DFT results

Q: What does phonons alone in PBEsol, with the spins held in order, at 300 K give for tetragonal Ca2MnZn2As2O2 (No. 139)?
A: The electronic mean free path ℓ (300 K, phonon scattering only) is 2.6 nm and the ρph(300 K) is 158.03 μΩ-cm.

Q: What does phonons alone in PBEsol, with the spins held in order, at 300 K give for Mg3MnNi8 (R3m)?
A: The electronic mean free path ℓ (300 K, phonon scattering only) is 6.9 nm and the ρph(300 K) is 18.97 μΩ-cm.

Q: What does phonons alone in PBEsol, with the spins held in order, at 300 K give for rhombohedral Fe4CoAl2 (No. 166)?
A: The electronic mean free path ℓ (300 K, phonon scattering only) is 5.4 nm and the ρph(300 K) is 31.04 μΩ-cm.

Q: What does phonons alone in PBEsol, with the spins held in order, at 300 K give for cubic GdPt3 (No. 221)?
A: The electronic mean free path ℓ (300 K, phonon scattering only) is 11.0 nm and the ρph(300 K) is 14.08 μΩ-cm.

Q: What does phonons alone in PBEsol, with the spins held in order, at 300 K give for orthorhombic FeCo6Al5 (No. 65)?
A: The electronic mean free path ℓ (300 K, phonon scattering only) is 9.2 nm and the ρph(300 K) is 32.01 μΩ-cm.

Q: What does phonons alone in PBEsol, with the spins held in order, at 300 K give for cubic Fe3Ge (No. 221)?
A: The electronic mean free path ℓ (300 K, phonon scattering only) is 12.9 nm and the ρph(300 K) is 23.71 μΩ-cm.

Task: estimate the phonons alone in PBEsol, with the spins held in order, at 300 K result for trigonal Fe7GaAl4 (No. 164).
Answer: electronic mean free path ℓ (300 K, phonon scattering only) 7.8 nm and ρph(300 K) 24.69 μΩ-cm

Q: What does phonons alone in PBEsol, with the spins held in order, at 300 K give for tetragonal GdTaSi (No. 129)?
A: The electronic mean free path ℓ (300 K, phonon scattering only) is 12.0 nm and the ρph(300 K) is 19.32 μΩ-cm.